Computed values

| crystal | system | theory | remark | shortest C–Mo bond length between adsorbate and surface [Å] | shortest O–Mo bond length between adsorbate and surface [Å] | length of the C–H bond in the adsorbed state [Å] | length of the C–O bond in the adsorbed state [Å] |
|---|---|---|---|---|---|---|---|
| HCO adsorbed on Mo(110) already carrying 10.7 O adatoms per square nanometre | supercell area of 1.12 nm² | rev-vdW-DF2 | the layer has a lower arrangement that the search missed | 2.11 | 2.16 | 1.10 | 1.38 |